DFT results

ordered Mg0.5Cd0.5Te (010) in Cm, monoclinic (terminated by MgCdTe2 over MgCdTe2, from the bulk band edges) was studied in r2SCAN+rVV10, where its CBM depth below vacuum equals 3.79 eV.
Within HSE06 hybrid DFT, LiNb3O8 (101) in P21/c, monoclinic (terminated by 4 O over 4 O and LiNb3, from the bulk band edges) is found to have a CBM depth below vacuum of 4.95 eV.
CoMoF6 (0001) in R-3, rhombohedral (terminated by 3 F over Mo, from the bulk band edges) was studied in r2SCAN+U, where its CBM depth below vacuum equals 6.22 eV.
Within HSE06 hybrid DFT, the (111) surface of Na2Mn(SO4)2 in C2/c (ending in Na over O, from the bulk band edges) is found to have a CBM depth below vacuum of 0.13 eV.
orthorhombic Ca2Si (001) (terminated by Ca over Si, from the bulk band edges) was studied in r2SCAN meta-GGA, where its CBM depth below vacuum equals 2.07 eV.
Within r2SCAN+rVV10, the (10-14) surface of HgCdS2 in R3m (ending in half a plane of HgCd over 2 S, from the bulk band edges) is found to have a CBM depth below vacuum of 5.18 eV.
Within HSE06 hybrid DFT, the (10-1) surface of C8H8Br2CoN2S2 in C2/c (ending in Br over 2 H, from the bulk band edges) is found to have a CBM depth below vacuum of 3.98 eV.
La3AgSiS7 (11-20) in P63, hexagonal (terminated by half a plane of Ag2Si2S2 over S, from the bulk band edges) was studied in r2SCAN meta-GGA, where its CBM depth below vacuum equals 3.61 eV.
Within r2SCAN meta-GGA, a (100) slab of linnaeite (Co3S4) (terminated by half a plane of Co over 2 S, from the bulk band edges) is found to have a CBM depth below vacuum of 5.30 eV.
Rb2LiGaF6 (11-20) in R-3m, rhombohedral (terminated by 2 F over Rb2LiGaF2, from the bulk band edges) was studied in r2SCAN meta-GGA, where its CBM depth below vacuum equals 1.38 eV.
The (010) surface of MgAu2F8 in P21/c (ending in F over AuF2 (out of AuF3), F (out of AuF3) and Mg, from the bulk band edges) was studied in r2SCAN meta-GGA, where its CBM depth below vacuum equals 6.31 eV.
Na2PdO3 (131) in C2/m, monoclinic (terminated by O over Na2PdO, from the bulk band edges) was studied in HSE06 hybrid DFT, where its CBM depth below vacuum equals 3.04 eV.
Within HSE06 hybrid DFT, Gd2CuO4 (111) in Cmce, orthorhombic (terminated by 2 O over 2 Gd, from the bulk band edges) is found to have a CBM depth below vacuum of 3.46 eV.
Ba4PtTi2O10 (010) in Cmce, orthorhombic (terminated by BaO over Ti, from the bulk band edges) was studied in r2SCAN meta-GGA, where its CBM depth below vacuum equals 0.88 eV.
Within r2SCAN meta-GGA, the (101) surface of CrCoSi in Pnma (ending in CrSi over Cr, from the bulk band edges) is found to have a CBM depth below vacuum of 4.06 eV.
VRuAs (111) in F-43m, cubic (terminated by As over Ru, from the bulk band edges) was studied in r2SCAN meta-GGA, where its CBM depth below vacuum equals 4.82 eV.
Within HSE06 hybrid DFT, Li7NbO6 (11-26) in R3, rhombohedral (terminated by O over LiO, from the bulk band edges) is found to have a CBM depth below vacuum of 0.74 eV.
The (001) surface of Ni4Nb2O9 in Pbcn (ending in half a plane of Ni over O, O, O, Nb, Ni, 3 O, Ni, Nb, O, O, O and 2 Ni, from the bulk band edges) was studied in HSE06 hybrid DFT, where its CBM depth below vacuum equals 1.60 eV.
Within r2SCAN meta-GGA, hexagonal LaPO4 (21-30) (terminated by O (out of La2P2O2) over LaPO3 (out of LaPO6), O, LaPO2 (out of La2P2O2), O, LaPO5 (out of LaPO6) and O, from the bulk band edges) is found to have a CBM depth below vacuum of 2.02 eV.
Within r2SCAN meta-GGA, the (101) surface of SrCu2O4 in I41/a (ending in half a plane of Cu over Sr, from the bulk band edges) is found to have a CBM depth below vacuum of 3.42 eV.
Within r2SCAN+U, Ca2CoSi2O7 (110) in P-421m, tetragonal (terminated by half a plane of Co over 2 O, from the bulk band edges) is found to have a CBM depth below vacuum of 1.63 eV.
PX-phase PbTiO3 (001) (terminated by PbTiO3 over PbTiO3, from the bulk band edges) was studied in r2SCAN meta-GGA, where its CBM depth below vacuum equals 3.21 eV.
Within HSE06 hybrid DFT, the (10-11) surface of Ba5As3 in P63/mcm (ending in BaAs over Ba, from the bulk band edges) is found to have a CBM depth below vacuum of 2.40 eV.
AgZnPO4 (10-2) in P21/c, monoclinic (terminated by O over ZnO, from the bulk band edges) was studied in r2SCAN meta-GGA, where its CBM depth below vacuum equals 4.39 eV.